the gas-phase ion-pair formation e⁻ + GeCl2(NHMe2) → GeCl(NHMe2)⁺ + Cl⁻ + e⁻ was studied in r²SCAN-D4//ωB97X-D3(BJ) (remark: not checked against measurements), where its minimum energy thermochemically required for the reaction at 0 K equals 6.75 eV.
Within B2GP-PLYP-D3(BJ)//ωB97X-D3(BJ), the gas-phase ion-pair formation e⁻ + SiMe2F2 → SiMe2F⁺ + F⁻ + e⁻ (remark: not checked against measurements) is found to have a minimum energy thermochemically required for the reaction at 0 K of 10.32 eV.
the gas-phase dissociative ionization e⁻ + TaF4(OtBu) → TaF3(OtBu)⁺ + F + 2 e⁻ was studied in PBE0-D3(BJ)//ωB97X-D3(BJ) (remark: not checked against measurements), where its minimum energy thermochemically required for the reaction at 0 K equals 12.23 eV.
the gas-phase dissociative electron attachment e⁻ + SiMe(NH2)2 → Si(NH2)2 + CH3⁻ was studied in r²SCAN-D4//ωB97X-D3(BJ) (remark: not checked against measurements), where its minimum energy thermochemically required for the reaction at 0 K equals 1.84 eV.
the gas-phase DEA reaction SiFClI2 + e⁻ → SiFClI + I⁻ was studied in CCSD(T)//ωB97X-D3(BJ) (remark: not checked against measurements), where its minimum energy thermochemically required for the reaction at 0 K equals 0.11 eV.
Within PBE0-D3(BJ)//ωB97X-D3(BJ), the gas-phase dissociative electron attachment e⁻ + GeF2 → GeF⁻ + F (remark: not checked against measurements) is found to have a minimum energy thermochemically required for the reaction at 0 K of 4.46 eV.
the dipolar dissociation (DD) channel e⁻ + TaCl4(OCH2CF3) → Cl⁻ + [TaCl3(OCH2CF3)]⁺ + e⁻ (gas phase) was studied in B2GP-PLYP-D3(BJ)//ωB97X-D3(BJ) (remark: not checked against measurements), where its minimum energy thermochemically required for the reaction at 0 K equals 7.01 eV.
Within r²SCAN-D4//ωB97X-D3(BJ), the gas-phase dissociative electron attachment e⁻ + Si(NMe2)3(OMe) → Si(NMe2)3⁻ + OCH3 (remark: not checked against measurements) is found to have a minimum energy thermochemically required for the reaction at 0 K of 3.93 eV.